{"formula": "RbHg2ScF8", "sg": "#2", "xc": "r2SCAN meta-GGA", "DOS effective mass m_d* of the conduction band [mₑ]": 0.73, "effective conduction band density of states (300 K) [cm^-3]": 1.6e+19, "E_CB2 − E_CB1 [eV]": 1.68, "valence-band hole effective mass [mₑ]": 2.9, "m_h* (DOS) [mₑ]": 8.1, "N_v at 300 K [cm^-3]": 5.7e+20}
{"formula": "Ba5Y8Mn4O21", "sg": "#87", "xc": "r2SCAN+U", "DOS effective mass m_d* of the conduction band [mₑ]": 4.5, "effective conduction band density of states (300 K) [cm^-3]": 2.4e+20, "gap to the next-higher conduction band in the same spin channel [eV]": 0.24, "valence-band hole effective mass [mₑ]": 35, "m_h* (DOS) [mₑ]": 17, "N_v at 300 K [cm^-3]": 1.8e+21}
{"formula": "Tl4Nb2S11", "sg": "#2", "xc": "r2SCAN+rVV10", "DOS effective mass m_d* of the conduction band [mₑ]": 6.4, "effective conduction band density of states (300 K) [cm^-3]": 4.1e+20, "E_CB2 − E_CB1 [eV]": 0.01, "valence-band hole effective mass [mₑ]": 1.7, "m_h* (DOS) [mₑ]": 2.6, "N_v at 300 K [cm^-3]": 1.1e+20}
{"formula": "KAgSeF6", "sg": "#149", "xc": "r2SCAN meta-GGA", "DOS effective mass m_d* of the conduction band [mₑ]": 1.9, "effective conduction band density of states (300 K) [cm^-3]": 6.7e+19, "E_CB2 − E_CB1 [eV]": 0.67, "valence-band hole effective mass [mₑ]": 40, "m_h* (DOS) [mₑ]": 42, "N_v at 300 K [cm^-3]": 6.9e+21}
{"formula": "GaZrSbO6", "sg": "P42nm", "xc": "r2SCAN meta-GGA", "DOS effective mass m_d* of the conduction band [mₑ]": 0.47, "effective conduction band density of states (300 K) [cm^-3]": 8e+18, "E_CB2 − E_CB1 [eV]": 0.02, "valence-band hole effective mass [mₑ]": 1.8, "m_h* (DOS) [mₑ]": 1.8, "N_v at 300 K [cm^-3]": 5.9e+19}
{"formula": "K2IrCl5·H2O", "sg": "#62", "xc": "r2SCAN meta-GGA", "DOS effective mass m_d* of the conduction band [mₑ]": 0.95, "effective conduction band density of states (300 K) [cm^-3]": 2.3e+19, "E_CB2 − E_CB1 [eV]": 0.13, "valence-band hole effective mass [mₑ]": 6.1, "m_h* (DOS) [mₑ]": 11, "N_v at 300 K [cm^-3]": 9.2e+20}
{"formula": "C7H4AsF7N4S3", "sg": "#2", "xc": "r2SCAN+rVV10", "DOS effective mass m_d* of the conduction band [mₑ]": 4.8, "effective conduction band density of states (300 K) [cm^-3]": 2.6e+20, "E_CB2 − E_CB1 [eV]": 0.02, "valence-band hole effective mass [mₑ]": 4.9, "m_h* (DOS) [mₑ]": 4.5, "N_v at 300 K [cm^-3]": 2.4e+20}
{"formula": "K2MnU3O12", "sg": "#166", "xc": "r2SCAN+U", "DOS effective mass m_d* of the conduction band [mₑ]": 6.6, "effective conduction band density of states (300 K) [cm^-3]": 4.2e+20, "gap to the next-higher conduction band in the same spin channel [eV]": 0.02, "valence-band hole effective mass [mₑ]": 3.4, "m_h* (DOS) [mₑ]": 7.9, "N_v at 300 K [cm^-3]": 5.5e+20}
{"formula": "Sr2CdI6", "sg": "#162", "xc": "r2SCAN+rVV10", "DOS effective mass m_d* of the conduction band [mₑ]": 0.58, "effective conduction band density of states (300 K) [cm^-3]": 1.1e+19, "E_CB2 − E_CB1 [eV]": 1.85, "valence-band hole effective mass [mₑ]": 1.0, "m_h* (DOS) [mₑ]": 1.3, "N_v at 300 K [cm^-3]": 3.8e+19}
{"formula": "Ba2(HF)3(AsF6)(BF4)2F", "sg": "P63/mmc", "xc": "r2SCAN meta-GGA", "DOS effective mass m_d* of the conduction band [mₑ]": 5.5, "effective conduction band density of states (300 K) [cm^-3]": 3.2e+20, "E_CB2 − E_CB1 [eV]": 0.00, "valence-band hole effective mass [mₑ]": 25, "m_h* (DOS) [mₑ]": 12, "N_v at 300 K [cm^-3]": 1e+21}
{"formula": "LiAgHgI4", "sg": "#82", "xc": "r2SCAN+rVV10", "DOS effective mass m_d* of the conduction band [mₑ]": 0.41, "effective conduction band density of states (300 K) [cm^-3]": 6.7e+18, "E_CB2 − E_CB1 [eV]": 2.01, "valence-band hole effective mass [mₑ]": 1.2, "m_h* (DOS) [mₑ]": 2.4, "N_v at 300 K [cm^-3]": 9.5e+19}
{"formula": "La2NpN4", "sg": "Pbam", "xc": "r2SCAN meta-GGA", "DOS effective mass m_d* of the conduction band [mₑ]": 2.8, "effective conduction band density of states (300 K) [cm^-3]": 1.2e+20, "gap to the next-higher conduction band in the same spin channel [eV]": 0.00, "valence-band hole effective mass [mₑ]": 15, "m_h* (DOS) [mₑ]": 11, "N_v at 300 K [cm^-3]": 9.2e+20}
{"formula": "CaMg3O4", "sg": "#47", "xc": "r2SCAN meta-GGA", "DOS effective mass m_d* of the conduction band [mₑ]": 0.36, "effective conduction band density of states (300 K) [cm^-3]": 5.5e+18, "E_CB2 − E_CB1 [eV]": 1.11, "valence-band hole effective mass [mₑ]": 1.8, "m_h* (DOS) [mₑ]": 2.9, "N_v at 300 K [cm^-3]": 1.2e+20}
{"formula": "C15H15MnN4O5", "sg": "P-1", "xc": "r2SCAN+rVV10", "DOS effective mass m_d* of the conduction band [mₑ]": 6.7, "effective conduction band density of states (300 K) [cm^-3]": 4.4e+20, "E_CB2 − E_CB1 [eV]": 0.00, "valence-band hole effective mass [mₑ]": 45, "m_h* (DOS) [mₑ]": 17, "N_v at 300 K [cm^-3]": 1.8e+21}
{"formula": "C11H13N3O3", "sg": "P-1", "xc": "r2SCAN+rVV10", "DOS effective mass m_d* of the conduction band [mₑ]": 18, "effective conduction band density of states (300 K) [cm^-3]": 1.9e+21, "E_CB2 − E_CB1 [eV]": 0.27, "valence-band hole effective mass [mₑ]": 37, "m_h* (DOS) [mₑ]": 20, "N_v at 300 K [cm^-3]": 2.2e+21}
{"formula": "Li2BaGeTeSe3", "sg": "#8", "xc": "r2SCAN+rVV10", "DOS effective mass m_d* of the conduction band [mₑ]": 0.38, "effective conduction band density of states (300 K) [cm^-3]": 6e+18, "E_CB2 − E_CB1 [eV]": 2.41, "valence-band hole effective mass [mₑ]": 0.75, "m_h* (DOS) [mₑ]": 0.79, "N_v at 300 K [cm^-3]": 1.7e+19}